{"compound": "ferroelectric NaNO₂(100)", "system": "3.5 Å thick layer", "method": "LAK", "remark": "doubtful: it includes the strain energy of another functional's geometry", "surface energy γ [J m-2]": 0.28}
{"compound": "Ta2O5", "space_group": "Cmmm", "system": "(010) surface, 13.0 Å film", "lab value": "Ta2O5 (phase not stated): electron affinity 3.3 eV", "method": "HSE06@PBE", "electron affinity [eV]": 3.98}
{"compound": "YNbO₄(010)", "space_group": "P2/c, monoclinic", "system": "10.8 Å thick layer", "method": "PW91", "remark": "doubtful: it includes the strain energy of another functional's geometry", "surface energy γ [J m-2]": 1.21}
{"compound": "B₂O₃", "space_group": "R-3c, rhombohedral", "system": "2D form, 4 layers thick", "method": "rev-vdW-DF2", "energy of cleavage [J m-2]": 0.28}
{"compound": "Al₅InP₃As₃", "space_group": "P1, triclinic", "method": "PW91", "remark": "doubtful: it includes the strain energy of another functional's geometry", "formation energy from the elements [eV atom⁻¹]": -0.53}
{"compound": "ordered GaP₀.₂₅As₀.₇₅", "space_group": "R3m, rhombohedral", "method": "SevenNet-l3i5 (machine-learned potential)", "volume [Å^3/atom]": 22.9}
{"compound": "epsilon-HfH2", "space_group": "I4/mmm", "method": "optB88-vdW", "near-Fermi-level density of states (DOS, window half-width ≈ 0.2 eV) [states/eV per atom]": 0.165}
{"compound": "AlBN2", "system": "sheet", "method": "DFT-PBEsol", "calculated E_gap [eV]": 3.34}